DFT results

Within DFT (LDA), a nanosheet of Ag2BrI (2L, θ = 0°, I-over-hollow registry) (remark: doubtful) is found to have an E_vac − E_CBM of 5.2 eV.
Within rev-vdW-DF2, a sheet of ZrSeHI (remark: doubtful) is found to have an E_vac − E_CBM of 2.9 eV.
Within r²SCAN+rVV10, a sheet of PbAt2 (two layers, parallel, At over a deeper At) is found to have an E_vac − E_CBM of 3.8 eV.
A sheet of Sc2Se3 was studied in r²SCAN+D3(BJ), where its E_vac − E_CBM equals 4.9 eV.
Within DFT-HSE06, a nanosheet of SnGeTe2 (remark: doubtful) is found to have an E_vac − E_CBM of 4.3 eV.
A nanosheet of In2SeS was studied in r²SCAN+rVV10 (remark: doubtful), where its E_vac − E_CBM equals 4.2 eV.
A nanosheet of PbZnSeTe was studied in DFT (LDA) (remark: doubtful), where its E_vac − E_CBM equals 4.6 eV.
Within r²SCAN+rVV10, a nanosheet of Te2Se (remark: doubtful) is found to have an E_vac − E_CBM of 4.9 eV.
Within rev-vdW-DF2, a nanosheet of Sb2S2Te (parallel-stacked bilayer, S on top of Sb) is found to have an E_vac − E_CBM of 5.1 eV.
Within HSE06+D3(BJ), a sheet of SnHgSe2 (two layers, parallel, Se over Sn) (remark: doubtful) is found to have an E_vac − E_CBM of 4.1 eV.
A nanosheet of cadmium(II) bromide was studied in PBEsol+D3, where its E_vac − E_CBM equals 4.1 eV.
A sheet of NiO2 (two layers, turned 180°, O over Ni) was studied in r²SCAN+D3(BJ), where its E_vac − E_CBM equals 7.0 eV.
Within r²SCAN+D3(BJ), a sheet of Te2As2S is found to have an E_vac − E_CBM of 3.9 eV.
Within r²SCAN+D3(BJ), a nanosheet of VSe2H (two monolayers in the same orientation, selenium above selenium) is found to have an E_vac − E_CBM of 4.4 eV.
A nanosheet of Ca2In2S5 (two monolayers in the same orientation, sulfur above sulfur) was studied in rVV10, where its E_vac − E_CBM equals 5.2 eV.
A nanosheet of gallium(II) selenide (two monolayers in the same orientation, selenium above selenium) was studied in r²SCAN+D3(BJ), where its E_vac − E_CBM equals 3.7 eV.